Simulation summary

α-Ga$_2$O$_3$ (R-3c) doped with In on 6.25% of the Ga sites (2.6×10²¹ cm⁻³), neutral dopants in a periodic supercell, undoped r2SCAN lattice parameters, without SOC by LAK on r2SCAN geometries (remark: the same calculation in HSE06 missed its lab check) => calculated energy gap change due to doping, between the band edges of host character 0.029 eV
amorphous Ga-Zn oxide (Ga:Zn = 1:1), Ga atom (bonded to 5 O; 3.89 Å from the defect) at an O vacancy holding one H (charge -1; as H on metal; the missing O was bonded to 2 Ga and 1 Zn; nearest metals Zn at 1.7 Å, Ga at 1.9 Å, Zn at 2.5 Å, Zn at 3.0 Å and Ga at 3.1 Å) by HSE06 on r2SCAN geometries (remark: such values missed their lab check; a learned potential made the glass; metals trap two of the electrons; includes a lasting rearrangement of the glass) => ⁷¹Ga NMR quadrupolar coupling parameter C_Q 21.0 MHz
gas-phase formation of SiCl(NH$_2$)$_3$ and CH$_4$ from SiCl(CH$_3$)(NH$_2$)$_2$ and NH$_3$ by protonolysis by ωB97X-D3(BJ) => internuclear separation of the reacting Si–C bond in the first reactant 1.86 Å, Mayer bond order in reactant 1 of the Si–C bond involved in the reaction 1.15, Hirshfeld stockholder charge of the first reactant's silicon atom 0.43 e, reacting H-N bond distance in reactant 2 1.01 Å, H-N Mayer BO (reacting bond, reactant 2) 1.00
individual W atom on the (110) surface of V by DFT-PBEsol (remark: the same calculation in r2SCAN+rVV10 missed its lab check on barriers) => adatom migration barrier for hopping in the most favourable direction 0.335 eV
a single W adatom on Mo(110) with Mg in a quarter of its top layer by DFT-PBEsol (remark: not checked against measurements; the added element's arrangement is assumed) => adatom migration barrier for hopping in the most favourable direction 2.348 eV, E$_{exch}$, barrier for swapping with a top-layer atom 2.129 eV
reaction of H$_2$PO$_4$⁻(aq) with the low-k SiOCH model cluster Si(CH$_3$)$_2$(OH)-OSiH$_3$ that cleaves the Si–O bond, 3 additional explicit waters, etchant concentration 1 mol/L, direct mechanism with no adduct formation, alternative to the lowest-energy path located by ωB97M-V/C-PCM//B3LYP-D4 (remark: this method missed its lab check) => Gibbs energy of activation at 25 °C taken as the largest increase from the reactants or any preceding minimum 91.5 kJ/mol
zinc telluride (ZnTe), point defect Ca$_\text{Zn}$ by r2SCAN+rVV10 => Q$_{Bader}$(Ca), q = 0 1.42 e
a free-standing (001) film of 10 cation layers cut from rutile (P42/mnm) TiO2, 2×2 cell, with 4 × (O replaced by 2 F) on each face per 84 Å² cell by r2SCAN+rVV10 (remark: not checked against measurements) => mean cation q$_{Bader}$ (cation layer 1 from the surface, two-face average) 2.35 e, mean cation q$_{Bader}$ (cation layer 2 from the surface, two-face average) 2.37 e, mean cation q$_{Bader}$ (cation layer 3 from the surface, two-face average) 2.35 e, mean cation q$_{Bader}$ (cation layer 4 from the surface, two-face average) 2.36 e, mean cation q$_{Bader}$ (cation layer 5 from the surface, two-face average) 2.36 e